{"compound": "hydroxylated α-cristobalite SiO2(101) (single silanols, 4.9 OH/nm²)", "system": "band of the antisymmetric C-H stretch of CH3 bonded to N (the higher in wavenumber of 2 such; 3 modes per cell) at the reacting site before the step O-Hf(C5H5)(NMe2)2* → O-HfH(C5H5)(NMe2)* + MeN=CH2 (earlier: HfCp(NMe2)3 binds at O-H and loses NMe2 as HNMe2), 1.6 nm² surface cell", "method": "r2SCAN+rVV10", "remark": "such values missed their lab check in r2SCAN+rVV10", "intensity-weighted mean harmonic frequency [cm^-1]": 3099, "band position with Morse anharmonic correction [cm^-1]": 2966, "harmonic wavenumber after deuteration (H → D) [cm^-1]": 2292}
{"compound": "clean Si(111)-2×2 with adatoms", "system": "band of the umbrella of SiH3 bonded to Si (one mode per cell) at the reacting site after the step Si2H6(g) → Si2H5* + H* (at an adatom and the nearest rest atom (bare Si and bare Si)), 1.5 nm² surface cell", "method": "rev-vdW-DF2", "remark": "the product may have lower forms", "ν̃_harm [cm^-1]": 837}
{"compound": "β-Si3N4(0001) covered with NH2 (6.0 nm⁻²) and NH (6.0 nm⁻²)", "system": "band of the antisymmetric Si-C stretch of CH3 bonded to Si (mixed with the rock of CH3 bonded to Si; one mode per cell) at the reacting site after the step N-H* + SiMe3Cl → N-SiMe3* + HCl, 1.5 nm² surface cell", "method": "DFT (PBEsol)", "remark": "such values missed their lab check in r2SCAN+rVV10; the product may have lower forms", "ν̃_harm [cm^-1]": 657}
{"compound": "hydroxylated m-HfO2(-111) (2.3 terminal OH and 2.3 μ-OH per nm²)", "system": "band of the O-H stretch of weakly hydrogen-bonded OH bonded to Hf (one mode per cell) at the reacting site before the step (O)2HfCl2* + H2O → (O)2HfCl(OH)* + HCl (earlier: HfCl4 binds at O-H and loses Cl as HCl, then the grafted group loses Cl as HCl to another O-H), 1.3 nm² surface cell", "method": "DFT (PBEsol)", "remark": "such values missed their lab check in r2SCAN+rVV10", "ν̃_harm [cm^-1]": 3595}